Simulation summary

Crystal; Space group; Theory; Energy of mixing from HgTe and CdTe in the F-43m structure [meV/atom]
ordered Cd₀.₅Hg₀.₅Te; P4̄m2; DFT-PBEsol; 4.624